Calculated properties

| Compound | Space group | System | Method | Result |
|---|---|---|---|---|
| CoS3 | Pnnm | - | r2SCAN+rVV10 | density ρ 4.20 g/cm^3; energy relative to competing phases 0 meV per atom; E_coh 3.93 eV/atom |
| Fr2GeRnF6 | I4/mmm | compare: mixture | RPBE against the same mixture | energy above the competing-phase mixture (RPBE) 28 meV per atom |
| Na2InNbO2 | P-6m2 | - | r²SCAN | mean atomic volume 15.0 A^3/atom |
| TlH2SI | Pmma | - | HSE | computed direct band gap 3.03 eV |
| KNa2P | Fm-3m | - | G0W0@r2SCAN | computed minimum direct gap minus fundamental gap from G0W0, excluding exciton binding 0.00 eV |
| Ni8FeS8 | Fm-3m | - | r²SCAN | computed band gap Eg 0.00 eV |
| Ag3Hg(PO4)2 | C2/m | - | r²SCAN | mean atomic volume 12.8 A^3/atom |
| epsilon-vanadyl phosphate | Cc | - | r²SCAN | net magnetic moment μ 0.00 μB per atom |
| ordered BiI0.5Br0.5 | C2/m | - | r2SCAN+D4 | density ρ 6.82 g/cm^3 |
| PbF4 | F222 | - | GGA-PBE | net magnetic moment μ 0.00 μB per atom |
| LiAgVO4 | Imma | - | r²SCAN | ΔEf -1.80 eV/atom |
| Pb7Th3Si6O25 | P1 | - | r²SCAN | computed band gap Eg 3.33 eV |